| compound | symmetry | theory | Drude plasma frequency [eV] | √⟨v_F²⟩ [×10⁵ m/s] | product of electrical resistivity ρ and carrier mean free path λ [×10⁻¹⁶ Ω m²] | smallest intraband plasma frequency [eV] | max. plasma freq. [eV] | electrical resistivity times electron mean free path (ρ·λ) for transport along the best axis [×10⁻¹⁶ Ω m²] |
|---|---|---|---|---|---|---|---|---|
| GdVB₄ | Pbam | r2SCAN meta-GGA | 1.98 | 2.72 | 36.8 | 1.59 | 2.41 | 25.1 |
| MnB₄ | Pnnm | r2SCAN meta-GGA | 2.52 | 5.66 | 46.2 | 1.52 | 3.06 | 32.2 |